First-principles data

orthorhombic Sr$_4$NiZn$_3$ (space group Pmm2) by DFT (r2SCAN) => spectral width of the hyperbolic regime 0.00 eV, mean imaginary part of the interband dielectric function from 800 to 2500 nm 32
orthorhombic zirconium diantimonide (space group Pnnm) by DFT (r2SCAN) => G 53.9 GPa, modulus of elasticity 134 GPa, Poisson's ratio σ 0.24, crystal density 7.48 g cm⁻³, bulk modulus B 86.2 GPa, universal anisotropy 0.07
rhombohedral nickel(IV) oxide (space group R-3m) by r2SCAN+U+rVV10 => stiffness coefficient c$_{11}$ 393 GPa, stiffness coefficient c$_{12}$ 94.2 GPa, stiffness coefficient c$_{13}$ 23.1 GPa, stiffness coefficient c$_{33}$ 51.6 GPa, stiffness coefficient c$_{44}$ 12.2 GPa, stiffness coefficient c$_{14}$ -2.7 GPa
tetragonal TiGeVO$_6$ (space group P4$_2$nm) by r2SCAN+U => average QTAIM charge of Ti 2.43 e, average QTAIM charge of Ge 2.57 e, average QTAIM charge of V 2.26 e, average QTAIM charge of O -1.21 e
monoclinic Rb$_3$GdF$_6$ (space group C2) by r2SCAN shifted to the HSE06 gap => photon energy hν at the 1 per micron onset of direct absorption 8.31 eV, calculated excess of the optical onset over the energy gap 0.42 eV, photon energy hν at the 10 per micron onset of direct absorption 9.25 eV, direct-transition absorption coefficient α(589 nm) 0.00 per μm, maximum theoretical PV efficiency for a 0.5-micrometer-thick absorber (direct absorption only) 0.0 %
rhombohedral Ba$_4$ZnIr$_3$O$_{12}$ (space group R-3m) by hybrid DFT (HSE06) => calculated minimum direct band gap 0.81 eV
CoNi (space group I41/amd) by DFT (r2SCAN) => CIE 1976 lightness 84, CIE a* 0.00, CIE 1976 b* coordinate -1, chroma C* 1
Li2PbSnI6 (space group R3) by r2SCAN+rVV10 => I 5p electron count per atom (filled states) 5.4, centre of gravity of the occupied I 5p states with respect to the top of the valence band -1.99 eV